| crystal | symmetry | system | theory | remark | workfunction [eV] |
|---|---|---|---|---|---|
| trigonal Co₃Fe₂Ge | P-3m1, no. 164 | (10-10) facet, 10.3 Å thick layer | PBEsol | - | 4.5 |
| monoclinic LaSrO₄ | Cm, no. 8 | (010) facet, 8.1 Å thick layer | BLYP | - | 3.8 |
| MgCu3Zn2 | P63/mmc | (10-10) surface, 7.2 Å film | r2SCAN | - | 4.4 |
| triclinic Au₇Pd₄ | P-1, no. 2 | (100) facet, 9.6 Å thick layer | OFR2 | - | 4.9 |
| CsPtF6 | R-3m | (11-20) surface, 8.0 Å film | HSEsol+SOC | - | 8.5 |
| CrB-type YGe | Cmcm | (100) surface, 10.6 Å film | PBEsol+D3(BJ) | - | 3.8 |
| hexagonal Co₂Ir | P-6m2, no. 187 | (11-20) facet, 6.5 Å thick layer | r2SCAN | not the ground state; doubtful | 4.6 |
| La2Pd6Sn | P-3m1 | (10-11) surface, 15.4 Å film | HSE06 | - | 2.8 |